Computed values

amorphous InGaZnO4 generated with a cooling rate of 3 K/ps, Ga atom (bonded to 4 O; 3.95 Å from the defect) at an O vacancy holding one H (charge -1; as H on metal; the missing O was bonded to 2 Ga and 1 Zn; nearest metals Zn at 1.4 Å, Ga at 1.4 Å, Ga at 2.0 Å, Zn at 3.4 Å and Zn at 3.7 Å)
functional: r2SCAN
remark: such values missed their lab check; a learned potential made the glass; it may ionize in a larger cell; metals trap two of the electrons, and in HSE06 such forms are almost never as stable as charge +1
C_Q(⁷¹Ga): -8.9 MHz
electric-field-gradient (EFG) asymmetry η: 0.37

AlCpCl adsorbed on Al/Sc-terminated Al3Sc(111)
functional: r2SCAN+rVV10//rev-vdW-DF2
remark: the same calculation in rev-vdW-DF2 missed its lab check; some starts fell apart, so it may be short-lived
E_f (vs. Al(s), CH4(g), HCl(g), H2(g)): 4.02 eV

gas-phase reaction ScBr3 → ScBr2 + Br
functional: CCSD(T)//PBE0-D3(BJ)
remark: not checked against measurements; the program warned about an electronic state
ΔHr(T = 298 K): 453.0 kJ/mol

In-Zn-O in the amorphous phase (In:Zn at. ratio 2:1), In atom (with a share of the trapped electrons; neighbours O at 2.14, 2.16, 2.20 and 2.42 Å; nearest metal In at 2.80 Å; 2.84 Å from the defect) at interstitial H (charge -1; as a hydroxyl; nearest metals In at 2.5 Å, In at 2.8 Å, In at 2.8 Å, In at 3.1 Å and In at 3.4 Å)
functional: r2SCAN ΔSCF
remark: not checked against measurements; a learned potential made the glass; metals trap two of the electrons, and in HSE06 such forms are almost never as stable as charge +1; includes a lasting rearrangement of the glass; without the cell's charged background, about 0.2 eV higher per unit of positive charge
In 3d core-level binding energy shift relative to the In average in the defect-free film: -0.40 eV

amorphous phase of In-Ga-Zn-O with 2:1:3 cation stoichiometry, Zn atom (neighbours O at 1.89, 1.90, 2.02 and 2.02 Å; nearest metal Ga at 2.88 Å; 2.48 Å from the defect) at interstitial H (charge +1; as a hydroxyl; nearest metals Zn at 2.5 Å, Zn at 2.5 Å, In at 2.7 Å, Zn at 2.7 Å and In at 3.0 Å)
functional: LAK ΔSCF on r2SCAN geometries
remark: not checked against measurements; a learned potential made the glass; without the cell's charged background, about 0.2 eV higher per unit of positive charge
Zn 2p core-level binding energy shift relative to the Zn average in the defect-free film: 0.30 eV

alpha-quartz SiO2 (P3_221), F interstitial defect (F(i)), charge 0, spin 1/2, about C1 symmetry, nucleus: O with 2 Si at 1.68 to 2.04 Å, with the most spin
functional: HSE06
smallest-magnitude principal value of the ¹⁷O hyperfine tensor: 73.9 MHz
¹⁷O HFC principal value Aii (second largest in magnitude): 75.0 MHz
oxygen-17 hyperfine interaction tensor eigenvalue farthest from zero: -303 MHz
core contribution to the ¹⁷O Fermi contact term: 106 MHz

elementary step Ru(acac)2* → Ru(CH3C(O)CHC(CH2)O)(acac)* + H* over Ru(10-15), acac: acetylacetonate
functional: r2SCAN+rVV10//rev-vdW-DF2
remark: this method puts whole depositions too far uphill
surface reaction energy ΔE, each adsorbate in its own cell: -0.84 eV

NH2NH adsorbed on Mo(110) precovered with 1.7 (CH3)3CN per nm², 1.75 nm² cell
functional: rev-vdW-DF2
remark: this method missed its lab check on clean surfaces
formation energy ΔEf with respect to gaseous NH3 and H2: -0.33 eV

rock-salt TiC (Fm-3m), Ir on Ti's site
functional: RPBE
remark: not checked against measurements
relaxation volume: -0.6 Å^3
slope of the defect formation energy versus biaxial strain in the (001) plane (tensile positive): 13 meV/%
∂E_form/∂ε for [100] uniaxial loading with free lateral relaxation, tensile strain positive: 5 meV/%

oxidation of the Ge–Si bond in the SiGe cluster model GeH(SiH3)2-SiH3 by H2O2 in aqueous solution, 3 additional explicit water molecules, 1 M etchant, single-step oxidation
functional: PBE0-D3(BJ)/SMD//B3LYP-D4
remark: this method missed its lab check
G(reactant complex) − G(separated reactants) at 25 °C: 32.0 kJ/mol
Gibbs energy of the transition state relative to the separated reactants (Ge-O forms, Si-O forms, Ge-Si breaks, O-O breaks and 4 H transfers, 25 °C): 115.2 kJ/mol
free energy of the product complex with respect to the isolated reactants at 25 °C: -371.3 kJ/mol

alpha-As2Te3 (C2/m), Ru on As's site, on the 4i site with 6 Te neighbours at a mean 2.87 Å
functional: r2SCAN+rVV10
nearest-neighbour Ru–Te distance, charge state 0: 2.62 Å
off-center displacement of Ru (charge state 0): 0.17 Å
nearest-neighbour Ru–Te distance, charge state -1: 2.62 Å
off-center displacement of Ru (charge state -1): 0.18 Å

Ga-Zn-O in the amorphous phase (Ga:Zn at. ratio 1:2), Zn atom (neighbours O at 1.96, 2.08 and 2.08 Å; nearest metal Zn at 2.75 Å; 1.72 Å from the defect) with the most spin in its sphere at an O vacancy (charge +1; the missing O was bonded to 1 Ga and 2 Zn; nearest metals Zn at 1.7 Å, Ga at 1.9 Å, Zn at 2.5 Å, Zn at 3.4 Å and Zn at 3.4 Å)
functional: HSE06 on r2SCAN geometries
remark: not checked against measurements; a learned potential made the glass; the isotropic part lacks core polarization; this form is never the stable one in HSE06
contact hyperfine coupling to the Zn-67 nucleus: 340 MHz
⁶⁷Zn HFC tensor principal value of least magnitude: 330 MHz
intermediate-magnitude principal component of the zinc-67 hyperfine interaction: 331 MHz
zinc-67 principal hyperfine parameter A of largest magnitude: 359 MHz